Simulation summary

r2SCAN+rVV10//rev-vdW-DF2 run on dissociation of adsorbed CH3CH2C into adsorbed CH3CHC and H on Mo(321) (remark: the same calculation in rev-vdW-DF2 missed its lab check) finished: activation energy (E_a) relative to the adsorbed reactant state = 0.25 eV
r2SCAN meta-GGA run on gallium nitride [No. 186], wurtzite structure, in shear on (10-10) along [-12-10], other stresses relaxed finished: strain along the plane normal under 1.4% shear = 0.0 %, strain along the plane normal under 3.5% shear = 0.1 %, strain along the plane normal under 7% shear = 0.4 %, strain along the plane normal under 10.5% shear = 0.8 %, strain along the plane normal under 14% shear = 1.3 %, strain along the plane normal under 17.5% shear = 1.9 %
DFT (PBEsol) run on P substituting for Al at the Σ11 (113)[1-10] symmetric tilt grain boundary in L12 Al3Sc, one solute atom per 1.11 nm² (remark: not checked against measurements) finished: solute segregation energy to the energetically preferred site from a substitutional site in bulk Al3Sc (negative if bound) = -0.63 eV
r2SCAN+rVV10 run on NiAl(110) with 1.1 Br per nm² on the terrace, etch step *NiBr + *Br → NiBr2(g) (the Ni is an adatom, and takes Br from the terrace), 0.92 nm² cell (remark: the open-shell product is less sure) finished: ZPE correction to the reaction energy with products fully separated = -0.02 eV
LAK ΔSCF on r2SCAN geometries run on amorphous form of InGaZnO4, O atom (neighbours Ga at 1.89 Å (which has 4 O), Zn at 1.98 Å (4 O), Zn at 2.07 Å (4 O), In at 2.24 Å (5 O); 3.23 Å from the defect) at an O vacancy (charge +2; the missing O was bonded to 1 In, 1 Ga and 1 Zn; nearest metals Zn at 2.0 Å, Ga at 2.3 Å, In at 2.5 Å, Ga at 3.1 Å and Ga at 3.3 Å) (remark: not checked against measurements; a learned potential made the glass; without the cell's charged background, about 0.2 eV higher per unit of positive charge) finished: O 1s core-level binding energy shift relative to the O average in the defect-free film = 0.80 eV
PBEsol ΔSCF on r2SCAN+rVV10 geometries run on OH- and H-passivated Si(100)-2×1 (one of each per dimer, OH lining one side of the row and H the other), C atom (in C3H7O; bonded to H, O and 2 C) of reacted acetone (turned into C3H7O (with H from the slab, on Si)), coverage 0.85 per nm² (remark: not checked against measurements; other products may be lower) finished: core-level C 1s binding-energy shift (relative to C bonded to O and 2 C in gaseous acetone) = -3.08 eV
r2SCAN-D4//rev-vdW-DF2 run on sublimation of Mn2(CO)10, molecular crystal, space group C2/c, 2 formula units per primitive cell (remark: the same calculation in rev-vdW-DF2 missed its lab check on differences between like compounds) finished: energy of sublimation in the static-lattice approximation = 88.1 kJ mol⁻¹, latent heat of sublimation at 298 K = 83.3 kJ mol⁻¹, D4 dispersion contribution to the static sublimation energy = 60.1 kJ mol⁻¹
rev-vdW-DF2//r2SCAN+rVV10 run on clean (111) surface of copper, reaction Et2S → C2H5S* + C2H5* (Et2S = diethyl sulfide), 0.88 nm² cell (remark: not checked against measurements) finished: reaction energy to the adsorbed products relative to the separated reactants (annealed surface) = -0.70 eV
r2SCAN+rVV10 run on unsupported 8-cation-layer Hf0.5Zr0.5O2 (100) slab cleaved from the tetragonal P42/nmc phase, indexed on a 3.6 × 3.6 × 5.2 Å cell, Hf and Zr in alternate planes, with 3 H2O taken up on each face per 37 Å² cell (remark: not checked against measurements; it may have no barrier to the lower form; only metastable) finished: mean bond length in cation plane 1 from each surface, averaged over both sides = 2.114 Å, mean bond length in cation plane 2 from each surface, averaged over both sides = 2.163 Å, mean bond length in cation plane 3 from each surface, averaged over both sides = 2.147 Å, mean bond length in cation plane 4 from each surface, averaged over both sides = 2.154 Å
r2SCAN+rVV10 run on initially bare bixbyite In2O3(111) surface at an adsorbed HF coverage of 1.7 nm⁻², 1.78 nm² cell finished: mean net atomic charge (Bader) before modification, surface O that gains 1 added H neighbors = -1.24 e, mean atoms-in-molecules (AIM) Bader charge after the modification for surface O having 1 added H in its coordination shell = -1.26 e, initial mean bond distance to back-bonded In neighbours, intact bonds, for surface O that takes up 1 added H = 2.138 Å, mean d(O–In) of intact back bonds, post-modification, surface O with 1 added H = 2.341 Å
r2SCAN meta-GGA run on a Ge dangling bond (backed by three Ge) near the interface of Al2O3 on Ge(001), 0.7 Å into the Ge from interface 1, the upper (001) face of Ge against Al2O3, total charge 0, reaction: among the atoms of Ge• + HF, a step that breaks Ge-Ge and O-H and forms Ge-H and Ge-O (remark: one path at one site in one model; a more direct path may be much lower; the end is hardly a minimum; only H's modes are counted, with one too many at the saddle; not checked against measurements) finished: ΔZPE of the forward barrier for H = -0.134 eV, ZPE correction to E_a,fwd with D in place of H = -0.095 eV, zero-point energy correction to the reverse barrier for hydrogen = -0.014 eV, zero-point energy correction to the reverse barrier for deuterium = -0.010 eV, change in reaction energy due to zero-point energy, for hydrogen = -0.120 eV, ΔE_ZPE (reaction, D) = -0.085 eV
DFT-LDA run on Si-doped antipolar orthorhombic Pbca Hf0.5Zr0.5O2 with 6.25% of the cation sites occupied by Si, clamped to the polar phase's (001) plane at 0% biaxial strain, in its own lowest orientation, one quasi-random Hf15Zr15Si2O64 cell (remark: not checked against measurements; the monoclinic phase is strongly distorted) finished: energy with respect to the monoclinic-phase film = 39.3 meV per formula unit
optB88-vdW//r2SCAN+rVV10 run on bare TiN(100), reaction [C2H6N]* + Ru(EtCp)2 → EtCp* + [C2H6N]Ru(EtCp) (Ru(EtCp)2 = bis(ethylcyclopentadienyl)ruthenium) at a full inhibitor layer of bis(dimethylamino)dimethylsilane (bound by SiMe2(NMe2)2 → SiC4H12N* + C2H6N*; 1.1 per nm²), 1.78 nm² cell (remark: not checked against measurements; from a constrained structure, not a true saddle) finished: saddle-point energy relative to the isolated reactants = 3.22 eV, surface reaction barrier starting from the adsorbed state = 4.13 eV
HSE06 on r2SCAN geometries (VASP) run on carbon [No. 227], He interstitial at the (111) intrinsic stacking fault, charge 0 (remark: not checked against measurements) finished: segregation energy for the most stable site in the planar fault, with negative values meaning binding = -1.432 eV
rev-vdW-DF2//r2SCAN+rVV10 run on Si0.5Ge0.5(100)-(2×1), with one H on each dimer atom, reaction Ge-H* + SiHCl3 → Ge-Cl* + SiH2Cl2, 1.22 nm² cell (remark: not checked against measurements; one random arrangement of the alloy) finished: adsorbed-product state energy with respect to the isolated reactants = -0.14 eV, reaction energy to the fully separated products, referenced to the separated reactants = 0.09 eV, by-product desorption energy = 0.23 eV
ωB97M-V//ωB97X-D3(BJ) run on gaseous Si(CF3)Cl2, name: dichloro(trifluoromethyl)silicon finished: Si 3p character of the added electron's orbital in the geometry-optimised anion = 38 %, Si 3s character of the added electron's orbital in the geometry-optimised anion = 28 %, Cl 3p character of the added electron's orbital in the geometry-optimised anion = 22 %, r.m.s. radius of the attached electron's orbital in the geometry-optimised anion = 1.9 Å
r2SCAN+rVV10 run on vacuum-separated HfO2 (001) slab containing 6 cation layers and constructed from the monoclinic structure (space group P21/c), with 1 H2O taken up on each face per 26 Å² cell (remark: the same calculation in HSE06 missed its lab check; sensitive to the arrangement of H; the k-mesh can miss a band edge) finished: ionization energy from the bulk VBM averaged over both surfaces = 7.11 eV
PBEsol on HSE06 geometries run on gallium arsenide, V_As-H_i, charge +1, spin 1/2, about Cs symmetry, nucleus: As with 4 Ga at 2.44 to 2.46 Å, 2.46 Å from the atom with the most spin (remark: this charge is never the stable one; the isotropic part lacks core polarization; in a test radical the isotropic part was over 25% off the all-electron value) finished: A_iso(⁷⁵As) = 83.7 MHz, axial hyperfine interaction parameter b for ⁷⁵As (where A∥ = a + 2b) = 19.4 MHz
r2SCAN ΔSCF on r2SCAN+rVV10 geometries run on hydroxylated α-Al2O3(0001) termination with 15.3 μ-OH/nm², C atom (in C2H6Al; bonded to 3 H and Al; C-Al 1.99 Å) of the adsorbed product of the step O-SiMe3* + Al2Me6 → O-Al2Me5* + SiMe4 (earlier: SiMe3(NMe2) binds at O-H and loses NMe2 as HNMe2), coverage 0.73 per nm² (remark: its lab check passed, but had no case like this; the product may have lower forms) finished: C 1s core-electron binding energy (CEBE) from the adsorbate-free substrate's vacuum level on a scale anchored to one measured line = 287.70 eV
r2SCAN+rVV10//rev-vdW-DF2 run on cyclo[C(CH(CH3)2)CH(O)CHC(CH3)CHCH](ads) → cyclo[C(CH(CH3)2)CH(O)CHC(CH2)CHCH](ads) + H(ads) on Ru(0001) (remark: not checked against measurements) finished: reaction energy relative to isolated adsorbed species, without coadsorbate interactions = -0.68 eV
PBEsol (partly with r2SCAN force constants) + T-matrix and Boltzmann transport run on w-aluminum nitride, Bi-on-Al substitution, defects of charge +2 at 1 × 10²⁰ cm⁻³, no scattering by free electrons or holes (remark: the same calculation in r2SCAN missed its lab check on dopants that give free carriers; the defect's scattering is probably a little low; from a small supercell, whose images affect the defect strongly) finished: average phonon-defect scattering rate at 2 THz = 23 ns⁻¹, average phonon-defect scattering rate at 3 THz = 790 ns⁻¹, average phonon-defect scattering rate at 4 THz = 150 ns⁻¹, average phonon-defect scattering rate at 6 THz = 67 ns⁻¹, average phonon-defect scattering rate at 8 THz = 110 ns⁻¹, average phonon-defect scattering rate at 12 THz = 110 ns⁻¹
PBE0-D3(BJ)/SMD//B3LYP-D4 run on aqueous cleavage of the Si-Si bond of Si(SiH3)(CH3)(OH)-SiH3 (a cluster model of silicon with carbon) by OH⁻, 3 further explicit waters, etchant at 1 mol/L, an alternative to the lowest path found, direct path with no adduct (remark: this method missed its lab check) finished: ΔG‡(25 °C, largest rise from reactants or any earlier minimum) = 70.5 kJ mol⁻¹
r2SCAN meta-GGA run on alpha-quartz silica [No. 154], H_i-O_i, charge -1, atom: Si with 5 O at 1.67 to 1.75 Å, 1.4 Å from the defect finished: ground-state Bader charge of Si = 3.25 e, Δq_Bader(Si) relative to the pristine bulk = 0.02 e
r2SCAN meta-GGA run on cobalt disilicide [No. 225], vacancy-assisted Mo migration, on Co's site, paired with a vacancy of Co (remark: a structure wasn't relaxed in its final electronic state) finished: Q_B(Mo, TS) from Bader charge analysis = 0.20 e, local magnetic moment on Mo in the transition state = 0.02 μB, transition-state relaxation volume = 13.1 Å^3, shortest Mo-Si interatomic distance at the saddle point = 2.39 Å, shortest Mo-Co interatomic distance at the saddle point = 2.69 Å
rev-vdW-DF2 run on SiCl2I2* on Si-terminated Mo3Si(110) finished: shortest Si_ads–Si_surf distance = 2.41 Å, d_min(Cl–Mo), adsorbate Cl to surface Mo = 2.55 Å, d_min(I–Mo), adsorbate I to surface Mo = 2.85 Å, largest Cl-Si bond length inside the adsorbate = 2.31 Å, largest Si-I bond length inside the adsorbate = 2.88 Å
r2SCAN+rVV10//rev-vdW-DF2 run on O-precovered Rh(211) (5.6 O per nm²) with adsorbed CHCHC, 1.07 nm² cell (remark: the same calculation in rev-vdW-DF2 missed its lab check on clean surfaces; the search may have missed a lower arrangement of the layer; the slab's lower magnetic state isn't used) finished: ΔE_form (ref. CH4(g) and H2(g)) = 3.45 eV, coverage-induced change in adsorption energy from the clean surface (positive if weaker) = 0.86 eV
LAK on r2SCAN geometries run on a-InGaZnO (In:Ga:Zn = 1:3:2), O atom (bonded to 1 Ga and 3 Zn at 1.85 to 2.25 Å), defect-free, quenched sample 4 (remark: such values missed their lab check; a learned potential made the glass) finished: C_Q(¹⁷O) = -1.65 MHz
B3LYP-D4/C-PCM with 12 explicit outer waters run on [Pd(NH2OH)(H2O)3]2+ in water, square planar, singlet, ligand bound by 1 amine N, protonated at O on N; ligand, in any protonation state: hydroxylamine (remark: a structure keeps a stray imaginary mode) finished: mean palladium–amine nitrogen bond length = 2.012 Å, Pd–water bond distance (avg.) = 2.066 Å, number of hydrogen bonds accepted from the solute by outer-shell water molecules = 8, H-bond count with outer waters (solute as acceptor) = 3
transition-state theory with Eckart tunneling on ωB97M-V//ωB97X-D3(BJ) run on gas-phase reaction HfCp2Cl2 + cyclo[OSiH2OSiH2OSiH2] → Hf(OSiH2OSiH2OSiH2Cl)Cp2Cl, second reactant: a molecular model of a siloxane ring of three Si; surface modeled: silica (remark: not checked against measurements) finished: base-10 logarithm of the limiting high-pressure rate constant k_∞ in cm³ molecule⁻¹ s⁻¹ at 100 °C = -29.0, base-10 logarithm of the limiting high-pressure rate constant k_∞ in cm³ molecule⁻¹ s⁻¹ at 200 °C = -26.2, base-10 logarithm of the limiting high-pressure rate constant k_∞ in cm³ molecule⁻¹ s⁻¹ at 300 °C = -24.4, base-10 logarithm of the limiting high-pressure rate constant k_∞ in cm³ molecule⁻¹ s⁻¹ at 400 °C = -23.1
rev-vdW-DF2 run on H2(ad) on an Ir(111) slab preloaded with 1.2 C5H4Et groups per nm², 1.61 nm² cell (remark: this method missed its lab check on clean surfaces) finished: adsorption energy ΔE_ads (exothermic negative) = -0.09 eV
ωB97M-V//ωB97X-D3(BJ) run on gaseous ZrClI, name: chloroiodozirconium (remark: not checked against measurements) finished: adiabatic ionisation potential (AIP) = 7.12 eV
r2SCAN + Boltzmann transport with a constant relaxation time run on Y3Ir [No. 62], r2SCAN structure, axes c < a < b (remark: this method missed its lab check on Hall coefficients for a constant mean free path; a component's sign depends on the scattering that is assumed) finished: weak-field ordinary Hall coefficient at 295 K with the magnetic field along the a axis = 17.4 ×10⁻¹⁰ m³/C, ordinary R_H at 295 K (H ∥ b, low-field limit, negative if electron-like) = -0.335 ×10⁻¹⁰ m³/C, R_H (ordinary, B → 0, B ∥ c, T = 295 K, negative if electron-like) = 13.1 ×10⁻¹⁰ m³/C, direction-averaged ordinary low-field Hall coefficient R_H at 295 K (negative for electrons) = 10.1 ×10⁻¹⁰ m³/C